MgSc2Ir (Fm-3m), (110) surface, 11.7 Å film | GGA-PBEsol | density of states N(E) averaged over approximately E_F ± 0.2 eV 0.957 states/eV per atom
Hf2PdSi2 (C2/m), (100) surface, 8.9 Å film | r²SCAN | density of states N(E) averaged over approximately E_F ± 0.2 eV 0.536 states/eV per atom
Mg5Zn (P4/mmm), (110) surface, 4.5 Å film | r²SCAN-L | density of states N(E) averaged over approximately E_F ± 0.2 eV 0.626 states/eV per atom
PdAg4Sn (C2/m), (100) surface, 8.6 Å film | r²SCAN+SOC | density of states N(E) averaged over approximately E_F ± 0.2 eV 0.231 states/eV per atom
Sc4CoNi3 (P4/mmm), (110) surface, 6.6 Å film | HSE | density of states N(E) averaged over approximately E_F ± 0.2 eV 0.416 states/eV per atom | spin polarisation in the vicinity of the Fermi level -0.25 % | maximum atom-resolved spin moment 1.628 Bohr magnetons
Li3PrSb2 (P-3m1), (10-10) surface, 7.9 Å film | r²SCAN | density of states N(E) averaged over approximately E_F ± 0.2 eV 0.377 states/eV per atom | spin polarisation in the vicinity of the Fermi level 83.54 % | maximum atom-resolved spin moment 2.203 Bohr magnetons
Ti3Te4 (C2/m), (110) surface, 10.7 Å film | r²SCAN+SOC | density of states N(E) averaged over approximately E_F ± 0.2 eV 0.706 states/eV per atom
La2AgSn2, slab cut parallel to the (100) plane, about 8 Å thick (on the ordered crystal's own axes), with Y for the outermost La | LDA | density of states N(E) averaged over approximately E_F ± 0.2 eV 0.702 states/eV per atom
Zr2Ag3 (P4/nmm), (100) surface, 5.2 Å film | r²SCAN | density of states N(E) averaged over approximately E_F ± 0.2 eV 0.870 states/eV per atom
La3CoGa3Ge2 (P-62m) | SOGGA | density of states N(E) averaged over approximately E_F ± 0.2 eV 0.474 states/eV per atom | spin polarisation in the vicinity of the Fermi level 6.34 % | maximum atom-resolved spin moment 0.276 Bohr magnetons
Sc3Zn2Ga (P-3m1) | r²SCAN | density of states N(E) averaged over approximately E_F ± 0.2 eV 0.673 states/eV per atom
TiTaAl (P63/mmc) | SCAN+rVV10 | density of states N(E) averaged over approximately E_F ± 0.2 eV 0.384 states/eV per atom